DFT results

compound	symmetry	method	bulk modulus B0 [GPa]
Cd4Zn2Se3Te3	Cm	LDA	53
Ta7NbC2N2	Pm	PET-OMat-S (machine-learned potential)	243
AuCu3-type YIn3	-	PET-MAD-S 1.6 (machine-learned potential)	53
GaAl5P5As	Cm	PBE	79